Calculated properties

compound	space group	system	functional	remark	result
Ag3 F8 Fe1	P1	(010) surface plane, top layer F, then AgF	r²SCAN	-	work function φ 7.11 eV
Hf1 O2	Pca21	defect pair of titanium substituting for hafnium and aluminum substituting for hafnium	r²SCAN	Al_Hf–Ti_Hf(-6) may not be converged	metastable (-5/-6) level relative to the valence band maximum 5.10 eV
B24 C1 Mg2	P-4n2	boron vacancy, site 8i at 0.08 0.33 0.6	r2SCAN with HSE06 band edges	-	photoluminescence linewidth at room temperature for recombination of a valence-band hole with the defect in charge state -2 0.37 eV
Cd4TeSe2S	I-42m	In on Cd's site	HSE06	-	(+1/0) level relative to the valence band maximum 1.54 eV; (+1/0) level's depth below the conduction band minimum 0.02 eV
Bi2 Pb2 Te5	P-3m1	(10-10) surface plane, top layer a half layer of Pb2Te, then BiTe2	r2SCAN+rVV10	-	mean in-plane tensile surface stress 0.8 N/m
Ru4 Si12 Y3	Cmce	neutral silicon vacancy, site 8d at 0.29 0 0, Si-rich	r²SCAN	-	ΔEf without atomic relaxation 1.34 eV; change in total magnetic moment 0.0 Bohr magnetons
2H-SnS2	P-3m1	Fe on Sn's site, in the growth that favours it most	r2SCAN+rVV10 with HSE06 band edges	further charges may be stable	formation energy in the -2 charge state with the Fermi level at the valence band maximum 4.81 eV
Sn2 Sr1 Zn2	P21/m	(100) surface plane, top layer Sn, then SrZnSn	r²SCAN	-	work function φ 3.83 eV
Ca2 La1 O6 Ru1	Pc	(10-1) surface plane, top layer O, then O, O and Ca, from the bulk band edges	HSE06	-	CBM depth below vacuum 3.35 eV
wurtzite AlN	P63mc	defect pair of beryllium substituting for aluminum and beryllium substituting for aluminum	PBE0	-	binding energy Eb (energy released on pairing) for Be_{Al}′ + Be_{Al}^× ⇌ (Be_{Al}–Be_{Al})′ 0.28 eV; binding energy Eb (energy released on pairing) for Be_{Al}′ + Be_{Al}′ ⇌ (Be_{Al}–Be_{Al})′′ -0.60 eV
C18H20N4NiO6	P-1	(001) surface plane, top layer H, then H, C, H, N, 2 C, CH, 2 C and N, from the bulk band edges	HSE06	-	ionization energy 4.27 eV
Pt1 Ru1 Sn2 Ta2	I-42d	nitrogen substituting for tin, in the growth that favours it most	r2SCAN with HSE06 band edges	-	defect formation energy at mid-gap 5.77 eV